Calculated properties

Formula & Space group & System & Theory & Result \\
\hline
orthorhombic Ti$_3$GeO & Cmcm, #63 & - & DFT (r2SCAN) & electrical resistivity due to phonon scattering at 300 K in the direction of highest conductivity (r²SCAN plus any spin-orbit coupling correction) 37.15 μΩ-cm \\
V4C3H & R-3m & - & DFT (r2SCAN) & electrical resistivity due to phonon scattering at 300 K in the direction of highest conductivity (r²SCAN plus any spin-orbit coupling correction) 18.47 μΩ-cm \\
tetragonal CaMg$_8$Pd$_4$ & I4/mmm, #139 & - & DFT (r2SCAN) & electrical resistivity due to phonon scattering at 300 K in the direction of highest conductivity (r²SCAN plus any spin-orbit coupling correction) 7.23 μΩ-cm \\
rhombohedral Pd$_3$Ag$_4$ & R$\bar{3}$m, #166 & spin-orbit: if heavy & DFT (r2SCAN) & electrical resistivity due to phonon scattering at 300 K in the direction of highest conductivity (r²SCAN plus any spin-orbit coupling correction) 3.02 μΩ-cm; resistivity anisotropy ρ$_{max}$/ρ$_{min}$ (r2SCAN, with any spin-orbit correction) 1.04; electrical resistivity due to phonon scattering at 77 K in the Ziman approximation, using r2SCAN with any correction for spin-orbit interaction 0.54 μΩ-cm; phonon-limited TCR at 300 K (r2SCAN, including any SOC correction) 0.353 % per K; r2SCAN Drude scattering time τ of electrons at 300 K, including any SOC correction 40.5 fs; intraband plasma energy at the r2SCAN level 6.25 eV \\
hexagonal SrAg$_5$ & P6/mmm, #191 & - & DFT (r2SCAN) & electrical resistivity due to phonon scattering at 300 K in the direction of highest conductivity (r²SCAN plus any spin-orbit coupling correction) 4.73 μΩ-cm \\
hexagonal LaRh$_3$B$_2$ & P6/mmm, #191 & - & DFT (r2SCAN) & electrical resistivity due to phonon scattering at 300 K in the direction of highest conductivity (r²SCAN plus any spin-orbit coupling correction) 15.46 μΩ-cm \\
tetragonal Ti$_6$CN$_2$ & P4$_2$/mnm, #136 & - & DFT (r2SCAN) & electrical resistivity due to phonon scattering at 300 K in the direction of highest conductivity (r²SCAN plus any spin-orbit coupling correction) 20.19 μΩ-cm \\
La2Mg2Al15 & R-3m & - & DFT (r2SCAN) & electrical resistivity due to phonon scattering at 300 K in the direction of highest conductivity (r²SCAN plus any spin-orbit coupling correction) 17.04 μΩ-cm; ρ$_{ph}$(300 K) × density 79.5 μΩ cm g/cm³ \\
C54 TiSi$_2$ & - & - & DFT (r2SCAN) & electrical resistivity due to phonon scattering at 300 K in the direction of highest conductivity (r²SCAN plus any spin-orbit coupling correction) 10.32 μΩ-cm \\
tetragonal Li$_4$Zn$_3$Ga & P$\bar{4}$m2, #115 & - & DFT (r2SCAN) & electrical resistivity due to phonon scattering at 300 K in the direction of highest conductivity (r²SCAN plus any spin-orbit coupling correction) 8.06 μΩ-cm \\
cubic CoAl$_2$ & Fd$\bar{3}$m, #227 & - & DFT (r2SCAN) & electrical resistivity due to phonon scattering at 300 K in the direction of highest conductivity (r²SCAN plus any spin-orbit coupling correction) 28.22 μΩ-cm \\
orthorhombic Ti$_3$ON & Imm2, #44 & spin-orbit: if heavy & DFT (r2SCAN) & electrical resistivity due to phonon scattering at 300 K in the direction of highest conductivity (r²SCAN plus any spin-orbit coupling correction) 29.39 μΩ-cm; resistivity anisotropy ρ$_{max}$/ρ$_{min}$ (r2SCAN, with any spin-orbit correction) 3.12; electrical resistivity due to phonon scattering at 77 K in the Ziman approximation, using r2SCAN with any correction for spin-orbit interaction 5.85 μΩ-cm; phonon-limited TCR at 300 K (r2SCAN, including any SOC correction) 0.406 % per K; r2SCAN Drude scattering time τ of electrons at 300 K, including any SOC correction 6.6 fs; plasma frequency ω$_p$ (r²SCAN, with any spin-orbit correction) 3.73 eV \\
orthorhombic NbV$_2$B$_4$ & Immm, #71 & - & DFT (r2SCAN) & electrical resistivity due to phonon scattering at 300 K in the direction of highest conductivity (r²SCAN plus any spin-orbit coupling correction) 11.27 μΩ-cm \\
cubic Ti$_2$Rh$_6$H & Fm$\bar{3}$m, #225 & - & DFT (r2SCAN) & electrical resistivity due to phonon scattering at 300 K in the direction of highest conductivity (r²SCAN plus any spin-orbit coupling correction) 10.31 μΩ-cm \\
orthorhombic TiMoNi$_6$ & Pmm2, #25 & - & DFT (r2SCAN) & electrical resistivity due to phonon scattering at 300 K in the direction of highest conductivity (r²SCAN plus any spin-orbit coupling correction) 23.13 μΩ-cm \\
hexagonal LaRh$_6$Si$_4$ & P$\bar{6}$m2, #187 & - & DFT (r2SCAN) & electrical resistivity due to phonon scattering at 300 K in the direction of highest conductivity (r²SCAN plus any spin-orbit coupling correction) 18.72 μΩ-cm \\
monoclinic Sc$_6$Se$_5$ & C2/m, #12 & - & DFT (r2SCAN) & electrical resistivity due to phonon scattering at 300 K in the direction of highest conductivity (r²SCAN plus any spin-orbit coupling correction) 106.05 μΩ-cm; ρ$_{ph}$(300 K) × density 534.5 μΩ cm g/cm³ \\
rock-salt ScS & Fm$\bar{3}$m, #225 & spin-orbit: if heavy & DFT (r2SCAN) & electrical resistivity due to phonon scattering at 300 K in the direction of highest conductivity (r²SCAN plus any spin-orbit coupling correction) 31.75 μΩ-cm; resistivity anisotropy ρ$_{max}$/ρ$_{min}$ (r2SCAN, with any spin-orbit correction) 1.00; electrical resistivity due to phonon scattering at 77 K in the Ziman approximation, using r2SCAN with any correction for spin-orbit interaction 5.37 μΩ-cm; phonon-limited TCR at 300 K (r2SCAN, including any SOC correction) 0.358 % per K; r2SCAN Drude scattering time τ of electrons at 300 K, including any SOC correction 3.4 fs; plasma frequency ω$_p$ (r²SCAN, with any spin-orbit correction) 6.70 eV \\
orthorhombic CaNiGe$_2$ & Cmcm, #63 & - & DFT (r2SCAN) & electrical resistivity due to phonon scattering at 300 K in the direction of highest conductivity (r²SCAN plus any spin-orbit coupling correction) 16.22 μΩ-cm \\
Sc2ZrN3 & P-3m1 & spin-orbit: if heavy & DFT (r2SCAN) & electrical resistivity due to phonon scattering at 300 K in the direction of highest conductivity (r²SCAN plus any spin-orbit coupling correction) 14.93 μΩ-cm; resistivity anisotropy ρ$_{max}$/ρ$_{min}$ (r2SCAN, with any spin-orbit correction) 2.06; electrical resistivity due to phonon scattering at 77 K in the Ziman approximation, using r2SCAN with any correction for spin-orbit interaction 0.88 μΩ-cm; phonon-limited (1/ρ)(dρ/dT) at T = 300 K 0.482 % per K; r2SCAN Drude scattering time τ of electrons at 300 K, including any SOC correction 11.3 fs; plasma frequency ω$_p$ (r²SCAN, with any spin-orbit correction) 4.91 eV \\
tetragonal Li$_2$PdH$_2$ & I4/mmm, #139 & - & DFT (r2SCAN) & electrical resistivity due to phonon scattering at 300 K in the direction of highest conductivity (r²SCAN plus any spin-orbit coupling correction) 7.42 μΩ-cm \\
B2 MgAg & Pm$\bar{3}$m, #221 & spin-orbit: if heavy & DFT (r2SCAN) & electrical resistivity due to phonon scattering at 300 K in the direction of highest conductivity (r²SCAN plus any spin-orbit coupling correction) 3.75 μΩ-cm; resistivity anisotropy ρ$_{max}$/ρ$_{min}$ (r2SCAN, with any spin-orbit correction) 1.00; electrical resistivity due to phonon scattering at 77 K in the Ziman approximation, using r2SCAN with any correction for spin-orbit interaction 0.72 μΩ-cm; phonon-limited TCR at 300 K (r2SCAN, including any SOC correction) 0.353 % per K; electron mean free time in the Drude model at 300 K 17.5 fs; intraband plasma energy at the r2SCAN level 8.62 eV \\
orthorhombic SrMgAl & Imma, #74 & - & DFT (r2SCAN) & electrical resistivity due to phonon scattering at 300 K in the direction of highest conductivity (r²SCAN plus any spin-orbit coupling correction) 19.05 μΩ-cm \\
monoclinic KCu$_3$As$_2$ & C2/m, #12 & - & DFT (r2SCAN) & electrical resistivity due to phonon scattering at 300 K in the direction of highest conductivity (r²SCAN plus any spin-orbit coupling correction) 17.70 μΩ-cm \\
cubic Ca$_4$RhIn & F$\bar{4}$3m, #216 & spin-orbit: if heavy & DFT (r2SCAN) & electrical resistivity due to phonon scattering at 300 K in the direction of highest conductivity (r²SCAN plus any spin-orbit coupling correction) 84.87 μΩ-cm; resistivity anisotropy ρ$_{max}$/ρ$_{min}$ (r2SCAN, with any spin-orbit correction) 1.00; electrical resistivity due to phonon scattering at 77 K in the Ziman approximation, using r2SCAN with any correction for spin-orbit interaction 17.93 μΩ-cm; phonon-limited TCR at 300 K (r2SCAN, including any SOC correction) 0.344 % per K; r2SCAN Drude scattering time τ of electrons at 300 K, including any SOC correction 15.1 fs; plasma frequency ω$_p$ (r²SCAN, with any spin-orbit correction) 1.95 eV \\
hexagonal ScSe & P6$_3$/mmc, #194 & spin-orbit: if heavy & DFT (r2SCAN) & electrical resistivity due to phonon scattering at 300 K in the direction of highest conductivity (r²SCAN plus any spin-orbit coupling correction) 23.27 μΩ-cm; resistivity anisotropy ρ$_{max}$/ρ$_{min}$ (r2SCAN, with any spin-orbit correction) 1.94; electrical resistivity due to phonon scattering at 77 K in the Ziman approximation, using r2SCAN with any correction for spin-orbit interaction 4.77 μΩ-cm; phonon-limited TCR at 300 K (r2SCAN, including any SOC correction) 0.369 % per K; r2SCAN Drude scattering time τ of electrons at 300 K, including any SOC correction 11.1 fs; plasma frequency ω$_p$ (r²SCAN, with any spin-orbit correction) 3.59 eV \\
hexagonal LaMg$_4$Cu & P$\bar{6}$2m, #189 & - & DFT (r2SCAN) & electrical resistivity due to phonon scattering at 300 K in the direction of highest conductivity (r²SCAN plus any spin-orbit coupling correction) 19.08 μΩ-cm \\
orthorhombic Nb$_2$BC & Cmcm, #63 & - & DFT (r2SCAN) & electrical resistivity due to phonon scattering at 300 K in the direction of highest conductivity (r²SCAN plus any spin-orbit coupling correction) 25.35 μΩ-cm \\
tetragonal ScAg$_2$In$_4$ & P4/mmm, #123 & - & DFT (r2SCAN) & electrical resistivity due to phonon scattering at 300 K in the direction of highest conductivity (r²SCAN plus any spin-orbit coupling correction) 16.04 μΩ-cm \\
orthorhombic Sc$_3$Pd$_4$Ge$_4$ & Immm, #71 & spin-orbit: if heavy & DFT (r2SCAN) & electrical resistivity due to phonon scattering at 300 K in the direction of highest conductivity (r²SCAN plus any spin-orbit coupling correction) 46.79 μΩ-cm; resistivity anisotropy ρ$_{max}$/ρ$_{min}$ (r2SCAN, with any spin-orbit correction) 2.33; phonon contribution to the electrical resistivity at 77 K (Ziman formula) 11.31 μΩ-cm; phonon-limited TCR at 300 K (r2SCAN, including any SOC correction) 0.357 % per K; r2SCAN Drude scattering time τ of electrons at 300 K, including any SOC correction 8.4 fs; plasma frequency ω$_p$ (r²SCAN, with any spin-orbit correction) 2.96 eV \\
rhombohedral Ti$_4$C$_3$N & R$\bar{3}$m, #166 & spin-orbit: if heavy & DFT (r2SCAN) & electrical resistivity due to phonon scattering at 300 K in the direction of highest conductivity (r²SCAN plus any spin-orbit coupling correction) 11.96 μΩ-cm; resistivity anisotropy ρ$_{max}$/ρ$_{min}$ (r2SCAN, with any spin-orbit correction) 1.67; electrical resistivity due to phonon scattering at 77 K in the Ziman approximation, using r2SCAN with any correction for spin-orbit interaction 0.58 μΩ-cm; phonon-limited TCR at 300 K (r2SCAN, including any SOC correction) 0.522 % per K; electron mean free time in the Drude model at 300 K 18.13 fs; intraband plasma energy at the r2SCAN level 4.42 eV \\
tetragonal Sc$_4$GeS$_3$ & I4/mmm, #139 & - & DFT (r2SCAN) & electrical resistivity due to phonon scattering at 300 K in the direction of highest conductivity (r²SCAN plus any spin-orbit coupling correction) 21.37 μΩ-cm \\